Computed values

SnSSe (space group P3m1, #156), P<sub>S</sub> (site 2 of 2), 1 in 8 by PBEsol+D3(BJ) (remark: doubtful: it includes the strain energy of another functional's geometry) → substitutional energy 1.8 eV